Simulation summary

2H-WS2 (P63/mmc) with Fe on 4.17% of the W sites (7.7×10²⁰ cm⁻³), bulk layered crystal, periodic array of neutral dopants, at the undoped r2SCAN+rVV10 lattice, site symmetry -6m2, no spin-orbit coupling by TASK on r2SCAN+rVV10 geometries (remark: not checked against measurements; another form is close in energy, and other methods may prefer it; the valence band edge is ill-defined) -> theoretical lowest maj.-spin in-gap IB mean energy, E − E<sub>VBM</sub> 0.34 eV, theoretical bottom of the lowest-lying majority-spin impurity band within the bandgap, relative to the VBM 0.27 eV, theoretical top of the lowest majority-spin impurity band in the gap above the valence band edge 0.43 eV, filling fraction of the lowest in-gap impurity band in the majority spin channel 0.0 %, share on Fe of the lowest majority-spin impurity band in the gap 6 %, Fe-neighbor fraction of the lowest majority-spin IB in the gap 14 %
diamond:Tl (Fd-3m host, 1.56% Tl occupancy of the C sites, 2.8×10²¹ dopants per cm³), periodic dopants in the neutral charge state, lattice vectors of the r2SCAN-relaxed undoped host, spin-orbit effects omitted by LAK on r2SCAN geometries (remark: not checked against measurements; the valence band edge is ill-defined) -> theoretical lowest maj.-spin in-gap IB mean energy, E − E<sub>VBM</sub> 0.54 eV, theoretical bottom of the lowest-lying majority-spin impurity band within the bandgap, relative to the VBM 0.30 eV, theoretical top of the lowest majority-spin impurity band in the gap above the valence band edge 1.30 eV, filling fraction of the lowest in-gap impurity band in the majority spin channel 100 %, share on Tl of the lowest majority-spin impurity band in the gap 28 %, Tl-neighbor fraction of the lowest majority-spin IB in the gap 39 %
Tl-doped 3C-SiC (F-43m) with 3.12% of the C sites substituted (1.5×10²¹ cm⁻³), periodic dopants in the neutral charge state, lattice vectors of the r2SCAN-relaxed undoped host, spin-orbit effects omitted by r2SCAN (remark: not checked against measurements) -> theoretical lowest maj.-spin in-gap IB mean energy, E − E<sub>VBM</sub> 1.34 eV, theoretical bottom of the lowest-lying majority-spin impurity band within the bandgap, relative to the VBM 1.19 eV, theoretical top of the lowest majority-spin impurity band in the gap above the valence band edge 1.68 eV, filling fraction of the lowest in-gap impurity band in the majority spin channel 100 %, share on Tl of the lowest majority-spin impurity band in the gap 30 %, Tl-neighbor fraction of the lowest majority-spin IB in the gap 25 %
3C-SiC (F-43m) with Zn on 3.12% of the C sites (1.5×10²¹ cm⁻³), periodic array of neutral dopants, at the undoped r2SCAN lattice, no spin-orbit coupling by TASK on r2SCAN geometries (remark: not checked against measurements; the valence band edge is ill-defined) -> theoretical lowest maj.-spin in-gap IB mean energy, E − E<sub>VBM</sub> 1.05 eV, theoretical bottom of the lowest-lying majority-spin impurity band within the bandgap, relative to the VBM 0.89 eV, theoretical top of the lowest majority-spin impurity band in the gap above the valence band edge 1.54 eV, filling fraction of the lowest in-gap impurity band in the majority spin channel 100 %, share on Zn of the lowest majority-spin impurity band in the gap 29 %, Zn-neighbor fraction of the lowest majority-spin IB in the gap 29 %
β-Ga2O3 (C2/m) with V on 1.67% of the Ga sites (6.3×10²⁰ cm⁻³), periodic array of neutral dopants, site beside 6 O, at the undoped r2SCAN lattice, no spin-orbit coupling by TASK on r2SCAN geometries (remark: not checked against measurements) -> theoretical lowest maj.-spin in-gap IB mean energy, E − E<sub>VBM</sub> 2.35 eV, theoretical bottom of the lowest-lying majority-spin impurity band within the bandgap, relative to the VBM 2.35 eV, theoretical top of the lowest majority-spin impurity band in the gap above the valence band edge 2.35 eV, filling fraction of the lowest in-gap impurity band in the majority spin channel 100 %, share on V of the lowest majority-spin impurity band in the gap 88 %, V-neighbor fraction of the lowest majority-spin IB in the gap 7 %